Simulation summary

A Zn atom (bonded to 4 O; 2.22 Å from the defect) at interstitial H (charge -1; as a hydroxyl; nearest metals Zn at 2.2 Å, Zn at 2.3 Å, Ga at 2.4 Å, In at 2.7 Å and In at 3.0 Å) in am-InGaZnO₄ was studied in r2SCAN (remark: not checked against measurements; a learned potential made the glass; it may ionize in a larger cell; metals trap two of the electrons, and in HSE06 such forms are almost never as stable as charge +1; includes a lasting rearrangement of the glass; without the cell's charged background, about 0.2 eV higher per unit of positive charge; with the core hole its sign may differ), where its initial-state Zn 1s binding-energy shift (relative to its element's mean in the defect-free film) equals 0.39 eV and its initial-state Zn 1s binding-energy shift (relative to the same atom without the defect) equals -0.20 eV.